compound	space group	system	functional	remark	result
amorphous InGaZnO4	-	O atom (bonded to 2 In and 2 Zn; 3.37 Å from the defect) at an O vacancy (charge +2; the missing O was bonded to 2 In and 1 Zn; nearest metals Zn at 2.0 Å, In at 2.1 Å, In at 2.3 Å, Zn at 2.7 Å and Zn at 3.1 Å)	r2SCAN	such values missed their lab check; a learned potential made the glass	¹⁷O quadrupole coupling constant (C_Q) 3.29 MHz; asymmetry ηQ of the quadrupole coupling tensor 0.51
stack of Al2O3 on As-terminated In0.5Ga0.5As(001)	-	interface 1, the upper As-terminated (001) face of In0.5Ga0.5As against Al2O3	HISS	one small model of the interface; the alloy is an ordered stand-in; the same calculation in HSE06 missed its lab check	valence band edge of In0.5Ga0.5As relative to that of amorphous Al2O3 4.67 eV; conduction band offset, EC(a-Al2O3) − EC(In0.5Ga0.5As) 0.99 eV
isolated system of one neutral scandium atom and one neutral indium atom	-	most stable electronic state found	scalar-relativistic r2SCAN	-	ΔE from the lowest to the next-lowest electronic configuration found at R = 1.6 Å 0.03 eV; ΔE from the lowest to the next-lowest electronic configuration found at R = 1.8 Å 0.23 eV; ΔE from the lowest to the next-lowest electronic configuration found at R = 2 Å 0.18 eV; ΔE from the lowest to the next-lowest electronic configuration found at R = 2.2 Å 0.01 eV; ΔE from the lowest to the next-lowest electronic configuration found at R = 2.4 Å 0.12 eV; ΔE from the lowest to the next-lowest electronic configuration found at R = 2.6 Å 0.27 eV
pristine Ru(0001)	-	reaction Hf(NMe2)4 → C8H23HfN4* + H* (by C-H scission; Hf(NMe2)4 = tetrakis(dimethylamido)hafnium) at a full inhibitor layer of trichloro(propyl)silane (bound by Si(nPr)Cl3 → SiC3H7Cl* + 2 Cl*; 1.3 per nm²), less one molecule per cell,, 1.57 nm² surface unit cell	r2SCAN+rVV10	the inhibitors move aside, over an unknown barrier	d(C–H) of the reacting pair at the TS 1.53 Å; d(H–Ru) of the reacting pair at the TS 1.66 Å; d(C–Ru) of the reacting pair at the TS 2.29 Å
CCCHCHCCHO* dissociation to CCCHCHCCO* + H* at the (111) surface of molybdenum	-	-	optB88-vdW//rev-vdW-DF2	the same calculation in rev-vdW-DF2 missed its lab check	Ea from the adsorbed reactant 0.47 eV
an O vacancy holding one H in amorphous In-Ga oxide (In:Ga = 2:1)	-	mean over sites	HSE06	a learned potential made the glass; not checked against measurements	H incorporation energy per atom in the vacancy, referenced to H2 gas, charge 0 when empty and +1 when filled, Fermi level at the CBM (negative is favorable) -0.65 eV; H incorporation energy per atom in the vacancy, referenced to H2 gas, charge +2 when empty and +1 when filled, Fermi level at the CBM (negative is favorable) 0.07 eV
single H2S molecule on pristine free-standing 2D SiO2 (hexagonal bilayer)	-	-	rev-vdW-DF2 on r2SCAN+rVV10 geometries	r2SCAN+rVV10 missed its lab check on the few such cases measured; partly strain, at r2SCAN+rVV10's lattice constant	energy of the penetration transition state with respect to the free gas 2.01 eV; permeation barrier from the physisorbed state 2.16 eV; energy needed to climb from the intrapore minimum to the highest point on the way through 1.62 eV
wurtzite AlN	P63mc	Sc on Al's site next to interstitial H, charge -1, Cs symmetry, local vibrational mode: the highest of 3, mainly a stretch of Sc-H	PBEsol at r2SCAN's lattice	-	harmonic wavenumber ν̃ 1704 cm^-1